amorphous In-Ga-Zn-O (In:Ga:Zn = 3:1:2), O atom (neighbours In at 2.08 Å (which has 5 O), In at 2.08 Å (4 O), In at 2.18 Å (5 O); 3.31 Å from the defect) at an O vacancy (charge +1; the missing O was bonded to 2 In and 1 Ga; nearest metals In at 1.9 Å, In at 2.1 Å, Ga at 2.3 Å, In at 3.3 Å and In at 3.7 Å); r2SCAN (remark: a learned potential made the glass; it may ionize in a larger cell; this form is never the stable one in HSE06); atomic s spin population ρs in the PAW sphere 0.004 electrons; on-site p spin magnetisation within the PAW radius 0.055 electrons
amorphous In-Ga-Zn-O (In:Ga:Zn = 1:2:1), In atom (neighbours O at 2.10, 2.10, 2.11, 2.16 and 2.28 Å; nearest metal Zn at 2.91 Å; 2.39 Å from the defect) at an O vacancy (charge +1; the missing O was bonded to 1 In, 2 Ga and 1 Zn; nearest metals Ga at 1.8 Å, In at 2.4 Å, Ga at 2.4 Å, Zn at 2.4 Å and Ga at 3.5 Å); LAK on r²SCAN geometries (remark: a learned potential made the glass; this form is never the stable one in HSE06); atomic s spin population ρs in the PAW sphere 0.002 electrons; on-site p spin magnetisation within the PAW radius 0.002 electrons; on-site d spin population (PAW sphere) 0.004 electrons
amorphous In-Ga-Zn-O (In:Ga:Zn = 1:1:2), O atom (neighbours Zn at 1.86 Å (which has 3 O), Ga at 1.87 Å (4 O), In at 2.27 Å (6 O); 3.2 Å from the defect) at an O vacancy (charge +1; the missing O was bonded to 1 In, 1 Ga and 2 Zn; nearest metals In at 1.8 Å, Zn at 2.4 Å, Zn at 2.4 Å, Ga at 2.7 Å and Zn at 3.4 Å); r2SCAN (remark: a learned potential made the glass; this form is never the stable one in HSE06); atomic s spin population ρs in the PAW sphere 0.002 electrons; on-site p spin magnetisation within the PAW radius 0.057 electrons
amorphous-phase InGaZnO₄, O atom (neighbours Ga at 1.98 Å (which has 5 O), Zn at 2.01 Å (4 O), In at 2.11 Å (5 O), In at 2.53 Å (6 O); 2.36 Å from the defect) at interstitial H (charge 0; as H on metal; nearest metals Zn at 1.7 Å, Ga at 2.4 Å, In at 2.7 Å, Zn at 2.8 Å and Ga at 2.9 Å); LAK on r²SCAN geometries (remark: a learned potential made the glass; the structure isn't a minimum in HSE06; this form is never the stable one in HSE06); atomic s spin population ρs in the PAW sphere 0.008 electrons; on-site p spin magnetisation within the PAW radius 0.152 electrons